DFT results

crystal & space group & case & method & remark & result \\
\hline
TaPdCu4 & F-43m, No. 216 & vanadium substitutional on Ta, 1 in every 4 substituted & OFR2 & - & spin polarisation in the vicinity of the Fermi level 9.25 %; cell spin magnetic moment 2.181 Bohr magnetons; maximum site-projected spin moment 1.987 Bohr magnetons \\
YAg7Al5 & C2, No. 5 & neutral Ag_Al (site 1 of 3), 26-atom cell, μi = μi(pure element) & HSE06 hybrid DFT & doubtful: it includes the strain energy of another functional's geometry & formation energy 0.01 eV \\
CdSnPAs & I212121 & - & TASK & - & hole effective mass (harmonic mean over directions) 0.153 m0 \\
ordered Ag3In0.5Al0.5 & R-3, No. 148 & neutral In_Al, supercell of 32 atoms & DFT (PBEsol) & - & density of states within about 0.4 eV of the Fermi energy 0.263 states/eV per atom \\
Bi2O2S (001) surface & Pnnm, No. 58 & film 7.6 angstroms in thickness & r2SCAN meta-GGA & - & surface energy per unit area 0.54 J/m^2 \\
W5Ag & Cmmm & - & WC & doubtful: it includes the strain energy of another functional's geometry & ΔHf 0.44 eV/atom \\
epsilon-InSe & - & Cl_Se (site 1 of 2), 1 in every 16 substituted & r2SCAN+D3(BJ) & - & unit-cell edge length a 4.032 Å; unit cell dimension c 16.82 Å; average distance from the dopant site to its 3 nearest neighbors 2.748 Å; relative change in mean atomic volume 0.041 % \\
Rb4CuSi2O7 & P-1, No. 2 & neutral O_i, 28-atom cell, μi = μi(pure element) & DFT (PBEsol) & - & formation energy 0.78 eV \\
Co2NiAl & P4/mmm & neutral Co-on-Ni antisite, 32-atom cell & DFT (PBEsol) & - & density of states within about 0.4 eV of the Fermi energy 1.210 states/eV per atom; spin polarisation in the vicinity of the Fermi level -62.40 %; cell spin magnetic moment 23.5 Bohr magnetons; maximum site-projected spin moment 1.357 Bohr magnetons \\
In2Al3P3As2 & Cm, No. 8 & - & SG4 & - & polycrystalline shear modulus in the Voigt-Reuss-Hill approximation 35.57 GPa; Young's modulus (Voigt–Reuss–Hill average) 92.04 GPa; isotropic Poisson ratio (VRH) 0.294; HV (empirical estimate) 5.372 GPa \\
Ba2LaTaO6 & C2/m, No. 12 & - & B1WC & - & calculated maximum bandgap in the neighbourhood of the Fermi energy 4.969 eV; calculated E_LUMO − E_HOMO 4.969 eV \\
Li7AuN2 & Cmmm, No. 65 & Si_N, 1 in every 12 substituted & mBEEF & doubtful: it includes the strain energy of another functional's geometry & substitution energy E_sub 2.62 eV \\